According to DFT-r2SCAN, Ir3PaB2 in P6/mmm has an average volume per atom of 13.6 Å3/atom.

According to DFT-r2SCAN, LiSi2BN4 in I-4 has an average volume per atom of 8.2 Å3/atom.